[r2SCAN meta-GGA] amorphous InGaZnO4 with a low mass density of 5.24 g cm⁻³, O atom (bonded to 1 Ga and 2 Zn; 3.15 Å from the defect) at interstitial H (charge -1; as a hydroxyl; nearest metals Zn at 2.4 Å, Zn at 2.5 Å, Zn at 2.6 Å, In at 3.1 Å and Ga at 3.3 Å) (remark: not checked against measurements; a learned potential made the glass; metals trap two of the electrons, and in HSE06 such forms are almost never as stable as charge +1; includes a lasting rearrangement of the glass; without the cell's charged background, about 0.2 eV higher per unit of positive charge; with the core hole its sign may differ): initial-state contribution to the O 1s binding energy shift from the average over O atoms in the defect-free film = -0.17 eV, initial-state contribution to the O 1s binding energy shift, referenced to the same atom with no defect present = 0.33 eV